DFT results

At the r²SCAN+rVV10 level, C₁₂H₁₀O₂PbS₂ (102) in P2₁/c, no. 14 (outermost layer a half layer of H, subsurface a half layer of H, a half layer of HC, a half layer of C, a half layer of CS, a half layer of C, a half layer of C, a half layer of O, a half layer of PbH₂C₂, a half layer of O, a half layer of C, a half layer of C, a half layer of CS, a half layer of C, a half layer of HC, a half layer of H, a half layer of H and H, from the bulk band edges) shows an ionisation energy of 5.00 eV.
At the r²SCAN level, the (001) surface of La5B2N6 in C2/m (ending in half a plane of La over N and, on the other side, ending in half a plane of La over N and La) shows a surface energy γ̄ (mean of top and bottom surfaces) of 1.22 J m⁻² and a mean tensile surface stress τ (in-plane average) of 0.6 N/m.
According to r²SCAN, a neutral Dy monovacancy in Mn₂₃Dy₆ in Fm3̄m, no. 225 (Dy-rich) has a formation energy E_f of 2.98 eV.
According to r²SCAN+U, V₂Co₃O₈ (110) in Cmc2₁, no. 36 (outermost layer O, subsurface a half layer of O and CoVO) has a Co magnetic moment (topmost sites, within atomic spheres) of 2.47 μB.
According to r²SCAN+rVV10 with HSE06 band edges, Zr on Nd's site in KNdS2 in R-3m (in the growth that favours it most) (remark: further charges may be stable) has a formation energy at the VBM for charge state +1 of -2.20 eV, a formation energy at the VBM for charge state 0 of 0.33 eV and a formation energy at the VBM for charge state -1 of 3.68 eV.
According to r²SCAN, Ta₂B (100) in I4/mcm, no. 140 (outermost layer Ta, subsurface B) has an electron work function of 3.39 eV.
At the r²SCAN level, Sᵢ diffusion in bixbyite Sc₂O₃ (q=+2) shows an energy barrier for three-dimensional migration of 1.30 eV.
According to r²SCAN, MnCa₃N₃ in Cmcm, no. 63 has a theoretical minimum vertical gap between the valence and conduction bands of 0.71 eV.
According to r²SCAN+rVV10, AlInS₃ (010) in Cmc2₁, no. 36 (outermost layer S, subsurface S and Al, from the bulk band edges) has an ionisation energy of 7.09 eV.
At the r²SCAN+U level, MoO(PO4) in Cc shows a nearest-neighbour P–O distance of 1.53 Å and a nearest-neighbour Mo–O distance of 1.69 Å.
At the HSE level, InCuSeS (011) in I2₁2₁2₁, no. 24 (outermost layer Cu, subsurface S, from the bulk band edges) shows an ionisation energy of 5.77 eV.
At the HSE level, PtAgTeO₆ (001) in C2/c, no. 15 (outermost layer Ag, subsurface 3 O, from the bulk band edges) shows an EA of 4.88 eV.